defect complex of Al_Zn and H near the interface of amorphous Al2O3 on amorphous InGaZn4O7 (depth in a-InGaZn4O7 = 0.1 Å, relative to interface 1) was studied in HSE06 (remark: one site in one model; the passivant doesn't stay bonded at the defect; its depth differs with its charge; not checked against measurements), where its E_b(H) at E_F = E_V of a-InGaZn4O7 (vs. free H atom, E_b > 0 means bound) equals 5.05 eV, its binding energy E_b referenced to an isolated H atom, positive for a bound state, for the Fermi level at the middle of the amorphous InGaZn4O7 band gap equals 3.81 eV and its binding energy with respect to atomic H (positive = exothermic binding) at E_F = E_C of amorphous InGaZn4O7 equals 2.57 eV.
Within HSE06, a Si dangling bond (backed by three N) with added H near the interface of SiO2 on Si3N4 (model 2) (depth in a-Si3N4 = 5.4 Å, relative to interface 1) (remark: one site in one model; a lower structure may be missing; not checked against measurements) is found to have an E_bind of H (isolated-atom reference, positive = stable against loss of the atom), same charge 0 with and without the atom of 3.66 eV and an E_b(H) at E_F = E_V of a-Si3N4 (vs. free H atom, E_b > 0 means bound) of 1.86 eV.